1. GaAs(110) fully covered with Ga–OH and As–H groups (one adsorbate per top-layer Ga or As), band of the bend of OH bonded to Ga (mixed with the rock of CH3 bonded to Si; the lower in wavenumber of 2 such; 2 modes per cell) at the reacting site after the step O-H* + SiMe3(NMe2) → O-SiMe3* + HNMe2, 1.4 nm² cell: PBEsol (remark: not checked against measurements; the product may have lower forms) infrared intensity (per cell, field normal to the surface) 12 km/mol
2. SiGe:V (F-43m, N_V = 3.7×10²⁰ cm⁻³, 1.56% of Si sites), ordered alloy, periodic array of neutral dopants, at the undoped r2SCAN lattice, no spin-orbit coupling: LAK on r2SCAN geometries (remark: not checked against measurements) mean energy of the minority-spin V d level in the conduction band (above the valence band edge) 2.22 eV, bottom of the minority-spin V d level in the conduction band (above the valence band edge) 1.89 eV, top of the minority-spin V d level in the conduction band (above the valence band edge) 2.53 eV, filling of the minority-spin V d level in the conduction band 0.0 %, share on V of the minority-spin V d level in the conduction band 33 %
3. alpha-aluminum(III) oxide (R3̄c), complex formed by hafnium substituting for aluminum and a missing aluminum atom, charge 0, spin 1, about C1 symmetry, nucleus: Al with 6 O at 1.84 to 1.99 Å, 3.38 Å from the atom with the most spin: HSE06 (remark: the isotropic part lacks core polarization) isotropic ²⁷Al hyperfine coupling a -9.89 MHz, axial ²⁷Al hyperfine coupling b (A∥ = a + 2b) 0.58 MHz
4. bixbyite In2O3 (Ia-3), N on O's site, charge -1, no free-carrier scattering, 1e20 defects/cm³: HSE06 (partly with r2SCAN force constants) + T-matrix and Boltzmann transport (remark: the same calculation in r2SCAN missed its lab check on dopants that give free carriers; the defect's scattering is probably a little low) lattice thermal conductivity at 200 K 21.4 W/(m K), lattice thermal conductivity at 400 K 9.13 W/(m K), lattice thermal conductivity at 600 K 6.12 W/(m K)
5. reaction Pt(CH3)3Cp(g) + 8 H2O(g) → Pt(s) + 8 CO(g) + 15 H2(g): r2SCAN+rVV10//rev-vdW-DF2 (remark: this method missed its lab check, putting depositions too far uphill) electronic reaction energy 14.30 eV, reaction free energy with each gas at 1 bar (200 °C) 2.77 eV, reaction free energy with each gas at 1 bar (300 °C) 1.01 eV, reaction free energy with each gas at 1 bar (400 °C) -0.78 eV
6. nitrided SiO2 on 4H-SiC(11-20), Si atom (bonded to 1 H at 1.49 Å and 4 O at 1.67 to 1.75 Å; bonded to the added H; 3.5 Å into the amorphous SiO2 from the interface) at interstitial H (charge -1; 3.5 Å into the amorphous SiO2 from the interface) in a stack: r2SCAN ΔSCF on HSE06 geometries (remark: atoms' shifts narrowly missed their lab check; one small model of the interface; the frozen core made Si's shifts 12% too large in test molecules; includes this model's interface dipole) core-level Si 2p binding-energy shift (relative to the mean line inside the 4H-SiC without the defect) 0.69 eV
7. N substituting for O near the a-Al₂O₃/a-InGaZn₄O₇ interface, 1.0 Å into the amorphous InGaZn4O7 from interface 1, at a site bonded to 1 Al + 2 Ga + 1 Zn, Fermi level at the VBM of amorphous InGaZn4O7, against N2 molecules and O2 molecules: HISS (remark: one site in one model; includes a wider rearrangement of the stack; not converged with the cell's size; not checked against measurements) formation energy (charge +4) -1.78 eV
8. silylated a-SiO₂ (OSiMe3: 2.1 nm⁻², OH: 2.1 nm⁻²), etch step (*O)3Si(OSi(CH3)3) + HF(g) + HF(g) → (*O)2SiF(OSi(CH3)3) + *OH + HF(g) (HF breaking the Si-O back bond, with a second HF as the proton's relay), at the Si that starts bonded to O at 1.60, O at 1.60, O at 1.66 and O at 1.66 Å, whose 1.66 Å bond breaks, 1.45 nm² cell: RPBE//r2SCAN+rVV10 (remark: not checked against measurements; a better way to the gas may need less; one patch of a glass that a learned potential made; one site of one small amorphous model; the reference surface relaxed to a lower form) desorption energy of the gaseous product 0.28 eV
9. diamond-cubic germanium, substitutional nickel atom, in its lowest form at each charge: DD-r2SCAN relaxation volume (charge -2, Fermi level at the valence band top) -4.0 Å³, relaxation volume (charge -2, Fermi level at the conduction band bottom) -19.6 Å³, slope of the formation energy with tensile biaxial strain in the (001) plane (charge -2, Fermi level at the valence band top, minimum over orientations) -8 meV/%, slope of the formation energy with tensile biaxial strain in the (001) plane (charge -2, Fermi level at the valence band top, maximum over orientations) 40 meV/%, slope of the formation energy with tensile strain under uniaxial stress along [110] (charge -2, Fermi level at the valence band top, minimum over orientations) -42 meV/%, slope of the formation energy with tensile strain under uniaxial stress along [110] (charge -2, Fermi level at the valence band top, maximum over orientations) 34 meV/%
10. amorphous WO3, reaction W-O + H2 → W-H + H-O of one molecule with one W-O bond, at one 1.69 Å bond picked as typical, with the attacked W bonded to 5 O, and the leaving O to 1 W: PBE0-D3(BJ) on r2SCAN+rVV10 geometries (remark: a learned potential made the glass; its cells are open ones, with large voids) calculated gap of the cell at Γ (before the molecule comes) 4.51 eV, calculated gap of the cell at Γ (with the molecule beside it, before it reacts) 4.54 eV
11. amorphous Ga2O3, O atom (bonded to 3 Ga; 2.46 Å from the defect) at an O vacancy holding one H (charge -1; as H on metal; the missing O was bonded to 3 Ga; nearest metals Ga at 1.4 Å, Ga at 1.7 Å, Ga at 2.1 Å, Ga at 3.1 Å and Ga at 3.5 Å): LAK on r2SCAN geometries (remark: such values missed their lab check; a learned potential made the glass; metals trap two of the electrons) quadrupole coupling C_Q of ¹⁷O 4.54 MHz
12. Ir(111) slab with a p(2×2) array of O adatoms in threefold fcc positions (¼ monolayer), C atom (bonded to O and Co, and to Ir of the surface; one of 2 alike) of intact adsorbed CoCp(CO)2, coverage 0.98 per nm²: r2SCAN on r2SCAN+rVV10 geometries (remark: at best metastable, as a reacted form is lower; a bond of the surface opens) Bader charge of C (ground state) 0.85 e, Bader charge of C (with the core hole, counting its charge) 0.12 e, adsorbate's gain of Bader electrons with the core hole (which overstates the charge transfer) 1.05
13. (Ga_Mg)_2(Li_Mg)_2 in rock-salt MgO, 16-f.u. cell, lowest arrangement found, stress-free, space group P4/mmm, pseudocubic axes a ≤ b ≤ c, single domain at 0 K and fixed strain: r2SCAN+rVV10 with PBEsol's Born charges and ε∞ (remark: not checked against measurements; r2SCAN+rVV10 misses the rise in permittivity seen in real (Be,Mg)O films) permittivity between fields of ±1 MV/cm (along a) 12.8, polarization induced by 1 MV/cm (along a) 1.05 μC/cm², energy density stored at 1 MV/cm (along a) 0.52 J/cm³
14. m-hafnium(IV) oxide, complex formed by magnesium substituting for hafnium and a missing oxygen atom, on the O site with 3 Hf neighbours at a mean 2.08 Å, net spin 0 μB at charge 0 and 1 μB at charge -1, in a metastable form at charge 0: r2SCAN (remark: such values missed their lab check) relaxation energy (charge 0, from the geometry of charge -1) 1.16 eV, Huang Rhys factor (charge 0, from the geometry of charge -1) 37, effective phonon energy (charge 0, along the 0/-1 configuration coordinate) 26 meV, relaxation energy (charge -1, from the geometry of charge 0) 1.08 eV, Huang Rhys factor (charge -1, from the geometry of charge 0) 34, effective phonon energy (charge -1, along the 0/-1 configuration coordinate) 26 meV
15. 4H-carborundum, complex formed by a silicon-on-carbon antisite and vanadium substituting for silicon, 4H polytype, charge -1, spin 1, on the quasi-cubic site of C and the quasi-cubic site of Si, about C3v symmetry, nucleus: C with 3 Si at 1.83 to 1.84 Å and 1 V at 2.00 Å, 2.0 Å from the atom with the most spin, mean of 3 alike: r2SCAN on HSE06 geometries net spin on the atom (in its Voronoi cell) 0.013 electrons
16. monoclinic Hf₀.₅Zr₀.₅O₂ of space group P21/c doped with Sc at a 3.12% cation-site fraction and F at a 1.56% anion-site fraction, stress-free, one quasi-random Zr16Hf15ScO63F cell: r2SCAN+rVV10 (remark: not checked against measurements) shortest edge of the pseudocubic cell 5.113 Å, middle edge of the pseudocubic cell 5.204 Å, longest edge of the pseudocubic cell 5.279 Å
17. reaction AlH(CH3)2* → AlH(CH3)* + CH3* on Al-terminated RuAl(100) precovered with 2.5 acac per nm², 1.61 nm² cell, acac: acetylacetonate: harmonic transition-state theory on r2SCAN+rVV10//rev-vdW-DF2 (remark: the same calculation in rev-vdW-DF2 missed its lab check on clean surfaces' barriers; the layer rearranges into a higher form than its reference, and a lower one may exist) log10 of the forward rate constant in s⁻¹ (200 °C) -1.0, log10 of the forward rate constant in s⁻¹ (300 °C) 1.4, log10 of the forward rate constant in s⁻¹ (400 °C) 3.1, log10 of the backward rate constant in s⁻¹ (300 °C, per site at unit coverages) -4.4, log10 of the reaction probability per collision from the gas (300 °C, if the layer doesn't block it) -1.2
18. Mn substituting for Co at the Σ3 (112)[1-10] symmetric tilt grain boundary in fluorite CoSi2, 0.96 solute atoms per nm²: LDA + Landauer transport (remark: the same calculation in r2SCAN missed its lab check on pure metals' clean boundaries; what a magnetic solute adds depends strongly on the functional; may not be converged) specific resistance added to the clean boundary's 0.14 fΩ m², specific resistance 1.72 fΩ m², mean electron reflection probability 58.6 %, Landauer conductance per area 0.3397 ×10¹⁵ S/m²
19. gallium zinc oxide (amorphous, 1 Ga per 2 Zn), O atom (bonded to 4 Zn; 3.13 Å from the defect) at an O vacancy (charge +2; the missing O was bonded to 1 Ga and 2 Zn; nearest metals Zn at 2.0 Å, Ga at 2.0 Å, Zn at 2.2 Å, Ga at 3.2 Å and Zn at 3.2 Å): HSE06 on r2SCAN geometries (remark: such values missed their lab check; a learned potential made the glass; includes a lasting rearrangement of the glass) quadrupole coupling C_Q of ¹⁷O 3.26 MHz
20. Si(100)-(2×1) with one OH and one H coadsorbed on each dimer in a non-alternating arrangement along the row, Ga atom (in C2H6Ga; bonded to 2 C, and to 2 O of the surface) of the adsorbed product of the step O-H* + GaMe3 → O-GaMe2* + CH4, coverage 0.85 per nm²: HSE06 ΔSCF on r2SCAN+rVV10 geometries (remark: not checked against measurements; the surface is metastable, as it has a lower form; the product may have lower forms) core-level Ga 2p3/2 binding-energy shift (relative to Ga bonded to 3 C in gaseous GaMe3) -1.27 eV
21. hydroxylated wurtzite ZnO(0001), with 5.6 bridging OH per nm², surface O atom (bonded to H and 2 Zn; accepting an H bond from N; 0.4 Å above the adsorbate-free surface's top heavy atom) beside intact adsorbed HNMe2, coverage 0.92 per nm²: r2SCAN ΔSCF on r2SCAN+rVV10 geometries (remark: the slab has an unscreened polarization field; a bond of the surface opens) final-state (screening) part of the O 1s shift (relative to the substrate's own line) 1.04 eV
22. ferroelectric orthorhombic (Pca2_1) Hf₀.₅Zr₀.₅O₂(001) sandwiched between short-circuited Nb(001) electrodes, 8 cation planes thick, ordered alloy, bcc Nb strained to fit the film, abrupt single-domain model, polarization counted from cubic fluorite: TASK on r2SCAN+rVV10 geometries (remark: the same calculation in HSE06 missed its lab check) electron barrier (interface that the polarization points away from) 1.65 eV, electron barrier (interface that the polarization points toward) 1.31 eV, hole barrier (interface that the polarization points away from) 3.68 eV, hole barrier (interface that the polarization points toward) 4.03 eV
23. the reaction Rh(cyclo[C(CHCH3)CHCHCHCH])(chd)* → Rh(chd)* + cyclo[C(CHCH3)CHCHCHCH]* on Rh(111), chd: 1,3-cyclohexadiene: harmonic transition-state theory on optB88-vdW//rev-vdW-DF2 (remark: the same calculation in rev-vdW-DF2 missed its lab check on barriers; an adsorbate's ring lies on the surface, and has nearly left its metal) log10 of the forward rate constant in s⁻¹ (200 °C) 6.8, log10 of the forward rate constant in s⁻¹ (300 °C) 8.0, log10 of the forward rate constant in s⁻¹ (400 °C) 8.8
24. zinc-blende SiGe, niobium substituting for silicon, an ordered alloy, in its lowest form at each charge: r2SCAN (remark: not checked against measurements) relaxation volume (charge 0) 10.9 Å³, slope of the formation energy with tensile biaxial strain in the (001) plane (charge 0, minimum over orientations) -90 meV/%, slope of the formation energy with tensile biaxial strain in the (001) plane (charge 0, maximum over orientations) -46 meV/%, slope of the formation energy with tensile strain under uniaxial stress along [110] (charge 0, minimum over orientations) -43 meV/%, slope of the formation energy with tensile strain under uniaxial stress along [110] (charge 0, maximum over orientations) -22 meV/%
25. Hf-doped Zn₂SnO₄ (P₄₁₂₂), 6.25% Hf_Zn, 1.5×10²¹ cm⁻³, periodic array of neutral dopants, site beside 6 O, at the undoped r2SCAN lattice, site symmetry 2, no spin-orbit coupling: HSE06 on r2SCAN geometries (remark: this method missed its lab check; another form is close in energy, and other methods may prefer it) Fermi level above the valence band edge 4.965 eV, rise of the absorption edge 1.741 eV, optical effective mass of the electrons 0.577 m_e, unscreened plasma energy 2.72 eV
26. zinc-blende gallium monophosphide, manganese at an interstitial site: r2SCAN with HSE06 band edges (remark: a lower state may be missing) zero phonon line (electron capture at charge +2) 1.18 eV, relaxation energy (electron capture at charge +2) 0.14 eV, mean phonon energy (electron capture at charge +2) 28 meV, lower bound on the Huang Rhys factor (electron capture at charge +2) 5.1, classical barrier to nonradiative capture (electron capture at charge +2) 1.87 eV, emission width at 300 K (electron capture at charge +2) 0.21 eV
27. ruthenium monosilicide (Pm3̄m), hafnium diffusing by the vacancy mechanism, on Si's site, paired with a vacancy of Si: RPBE on r2SCAN geometries (remark: not checked against measurements; activation energies built on it missed their lab check) migration barrier (in all three dimensions) 3.60 eV, top of the highest hop in which the guest moves (above the lowest guest-vacancy pair) 3.60 eV
28. a-ZrO₂/a-Al₂O₃ stack, Al atom (bonded to 4 O at 1.74 to 1.81 Å; 2.8 Å from the defect's centre; 1.7 Å into the amorphous Al2O3 from the interface) at an O vacancy (charge 0; 0.9 Å into the amorphous Al2O3 from the interface) in a stack: HSE06 ΔSCF (remark: atoms' shifts narrowly missed their lab check; one small model of the interface; includes a wider rearrangement of the stack; the frozen core made Al's shifts 12% off in test molecules) core-level Al 2p binding-energy shift (relative to the mean line inside the amorphous Al2O3 without the defect) 0.18 eV
29. gas-phase conversion of SiCl₂I₂ to SiClI₃ via protonolysis by HI with release of HCl: ωB97X-D3(BJ) activation entropy at 298 K and 1 bar (from separated reactants, singlet path) -150.6 J/(mol K), zero-point contribution to the activation enthalpy (from separated reactants, singlet path) -0.4 kJ/mol
30. ditungsten nitride (I4₁/amd), silicon substituting for nitrogen: r2SCAN (remark: not checked against measurements; the host's order may not be its lowest; the ideal crystal is unstable in this method) solution energy (against bulk Si and N2) 4.78 eV
31. gas-phase dissociative ionization e⁻ + SiCl(NMe2) → SiCl + NMe2⁺ (rearranged) + 2 e⁻: r2SCAN-D4//ωB97X-D3(BJ) (remark: not checked against measurements) thermochemical threshold energy at 0 K 9.80 eV
32. indium gallium oxide (amorphous, 2 In per 1 Ga), O atom (bonded to 3 Ga; to 1 In and 2 Ga without the defect; 3.42 Å from the defect) at interstitial H (charge +1; as a hydroxyl; nearest metals Ga at 2.4 Å, In at 2.6 Å, Ga at 2.8 Å, Ga at 2.9 Å and In at 3.0 Å): HSE06 on r2SCAN geometries (remark: such values missed their lab check; a learned potential made the glass) quadrupole coupling C_Q of ¹⁷O 4.62 MHz